Ta_In (q = 0) (next to 6 In and 6 Ta) in hexagonal TaNbInC (P-6m2) (32 atoms per supercell) was studied in r²SCAN, where its mean outward shift of the defect site's first shell of neighbours equals -0.009 Å and its largest shift of a host atom equals 0.020 Å.
A neutral Mg-on-Au antisite in KMgAuSe2 (P2/c) (30-atom cell) was studied in HSE06, where its calculated widest gap near the Fermi level equals 1.783 eV and its calculated gap between filled and empty levels equals 0.000 eV.
Au_Zn in tetragonal CaPtZnAl2 (I4mm) (1 of 9 replaced) was studied in PBEsol, where its density of states within about 0.4 eV of the Fermi level equals 0.483 states/eV per atom.
A (110) slab of tetragonal Ca4YSe5 (I4/m) (13.0 Å thin film) was studied in LDA (remark: doubtful: it includes the strain energy of another functional's geometry), where its surface energy equals 0.80 J/m2.
tetragonal Mg2YSnN (P4/mmm) was studied in LDA, where its density of states within about 0.4 eV of the Fermi level equals 0.100 states/eV per atom.
monoclinic Ta2Ti3NbW8Cr2 (Pm) was studied in PET-OMat-S (machine-learned potential), where its shear modulus (Hill average) equals 59.55 GPa, its Young's modulus (Hill average) equals 163.8 GPa, its highest zone-centre vibration of the computed cell equals 271.3 cm⁻¹, its energy of mixing from TaNb2W4Cr and TaTi2W4Cr in the R-3m structure equals -3.012 meV/atom, its Poisson's ratio (Hill average) equals 0.375 and its longitudinal speed of sound in a polycrystal equals 4.598 km/s.
The (110) surface of Ir2Co2NiAl5 (P2/m) (10.6 Å film) was studied in BEEF-vdW, where its density of states within about 0.2 eV of the Fermi level equals 0.545 states/eV per atom.
Mg2Ni3As (P63/mmc) was studied in r2SCAN+SOC, where its density of states within about 0.4 eV of the Fermi level equals 0.492 states/eV per atom.